Simulation summary

r²SCAN predicts that PbAl2HfO6 (space group #121) has a me* of 1.01 m_e.